The C–P complex (C_{Si}–P_{Si}) in β-Si3N4 (P63/m, No. 176) (charge 0, spin 1/2, about C1 symmetry, nucleus: Si with 4 N at 1.73 to 1.77 Å, 3.0 Å from the atom with the most spin) was studied in HSE06, where its spin-up minus spin-down electron count in the atom's Voronoi cell equals 0.021 electrons, its atomic s spin population ρ_s (PAW sphere) equals 0.008 electrons, its atomic p spin population ρ_p (PAW sphere) equals 0.010 electrons and its integrated d spin density inside the atomic PAW sphere equals 0.002 electrons.
The Au–F complex (Au_{Si}–F_{i}) in diamond cubic Si (charge +1, spin 1/2, about Cs symmetry, nucleus: Si with 4 Si at 2.34 to 2.36 Å, 5.79 Å from the atom with the most spin) was studied in HSE06, where its spin-up minus spin-down electron count in the atom's Voronoi cell equals 0.019 electrons, its atomic s spin population ρ_s (PAW sphere) equals 0.002 electrons, its atomic p spin population ρ_p (PAW sphere) equals 0.006 electrons and its integrated d spin density inside the atomic PAW sphere equals 0.001 electrons.
Within PBEsol on HSE06 geometries, S on O's site in monoclinic HfO2 (P21/c) (charge +3, spin 1/2, on the O site with 3 Hf at a mean 2.08 Å, about C1 symmetry, nucleus: Hf with 7 O at 2.09 to 2.25 Å and 1 S at 2.61 Å, 2.61 Å from the atom with the most spin) (remark: this charge is never the stable one) is found to have a spin-up minus spin-down electron count in the atom's Voronoi cell of 0.004 electrons.
Within HSE06, the vacancy–vacancy complex (V_{C}–V_{Si}) in 4H-SiC (4H polytype, charge +1, spin 3/2, on the hexagonal site of C and the hexagonal site of Si, about C3v symmetry, nucleus: Si with 3 C at 1.86 to 1.87 Å, 3.27 Å from the atom with the most spin, mean of 3 alike) (remark: a state with opposed spins is lower; not HSE06's ground state) is found to have a spin-up minus spin-down electron count in the atom's Voronoi cell of 0.011 electrons and an atomic p spin population ρ_p (PAW sphere) of 0.003 electrons.
A substitutional C impurity at the O site in quartz (SiO2) (P3221, No. 154) (charge 0, spin 1, about C1 symmetry, nucleus: Si with 3 O at 1.61 to 1.62 Å and 1 C at 1.79 Å, 1.79 Å from the atom with the most spin, the lower in isotropic coupling's size of 2 such) was studied in HSE06, where its spin-up minus spin-down electron count in the atom's Voronoi cell equals 0.044 electrons, its atomic s spin population ρ_s (PAW sphere) equals -0.006 electrons, its atomic p spin population ρ_p (PAW sphere) equals -0.004 electrons and its integrated d spin density inside the atomic PAW sphere equals 0.018 electrons.